Q: What does r²SCAN+rVV10 give for Tl2CdSnBr6 (R3, No. 146)?
A: The calculated min. direct gap (incl. SOC) is 2.45 eV.

Task: estimate the r²SCAN+rVV10 result for LaPdSb (F-43m, No. 216).
Answer: calculated min. direct gap (incl. SOC) 0.90 eV